Simulation summary

F-covered monoclinic HfO2(-111), 18.3 F atoms/nm², reaction Hf(OCH3)* + 3 F* → Hf vacancy + HfF3(OCH3)(g) at a top Hf atom (originally bonded to 6 F; already out on the surface, 6.3 Å from its lattice site), rebuilt surface, 1.31 nm² simulation cell by ωB97M-V//r²SCAN+rVV10 (remark: not checked against measurements; includes a rearrangement of the surface; the surface has many rebuilt forms, and lower ones may exist; the surface is metastable, as it has a lower form) => desorption energy of the etching product 2.87 eV